orthorhombic ScY2LaP4 [Imma]
functional: r2SCAN
formation energy per atom: -1.7 eV atom⁻¹

tetragonal Ni2PdLu3 [P4/mmm]
functional: r2SCAN+rVV10
formation energy per atom: -0.6 eV atom⁻¹

orthorhombic Ga5In3P5As3 [Pmm2]
functional: MACE-MPA-0 (machine-learned potential)
formation energy per atom: -0.3 eV atom⁻¹

rhombohedral lead zirconate (PbZrO3) [R-3c]
functional: r2SCAN
formation energy per atom: -2.8 eV atom⁻¹